First-principles data

According to SevenNet-0 (machine-learned potential), AlLuO3 (R3c, rhombohedral) has a largest normal-mode wavenumber at the simulation cell's Brillouin-zone center of 723.8 cm^-1.

According to WC, the (10-10) surface of wurtzite MgTe (12.0 Å thick film) (remark: doubtful: it includes the strain energy of another functional's geometry) has an E_surf of 0.3 J/m2.

According to PBE, the (010) surface of NiCoGeSi (Pmn2_1, orthorhombic) (16.0 Å thick film) has an average nearest-neighbor distance ⟨dNN⟩ of 2.318 Å, a vertical distance between the film's topmost and bottommost nuclei of 15.18 Å and a separation of the closest pair of atoms of 2.269 Å.

According to PBEsol, Ni2SiGe (Pmc2_1, orthorhombic) has a density of states N(E) averaged over approximately EF ± 0.2 eV of 0.258 states/eV per atom.

At the PBE level, the (11-20) surface of ZnCdMgTe3 (P3m1, trigonal) (9.1 Å thick film) shows a calculated band gap of 1.8 eV.

At the LDA level, the (010) surface of NiPtGeSi (P2_1/m, monoclinic) (5.3 Å thick film) (remark: doubtful: it includes the strain energy of another functional's geometry) shows an E_surf of 1.9 J/m2.

At the LDA level, a (010) film of ZnHg2Te3 (around 13 Å thick, {110} surface in the parent cubic setting, substitutional S on the outermost Te sites) shows a conduction band minimum below the vacuum level of 5.1 eV.

At the PBE0@PBE level, SnO (Pmn2_1, orthorhombic) shows a calculated Eg^dir of 3.212 eV. Measurements on SnO (P4/nmm) find a smallest direct gap of 2.27 eV.

At the MACE-MPA-0 (machine-learned potential) level, BaSrZrTiO6 (Pmmm) shows a formation energy per atom of -3.3 eV/atom.

According to MACE-MPA-0 (machine-learned potential), Hg_Cu in chalcopyrite GaCuSe2 (sublattice concentration 1/8) has a ΔE_sub of 0.7 eV.

At the r2SCAN level, Ti3Hf3N4O6 (Amm2, orthorhombic) shows an a of 10.23 Å, a b-axis lattice constant of 3.922 Å and a length of lattice vector c of 10.14 Å.

According to r²SCAN+D3(BJ), the (010) surface of Ga2GeSiO7 (Cm, monoclinic) (4.1 Å thick film) has a conduction band minimum below the vacuum level of 5.0 eV.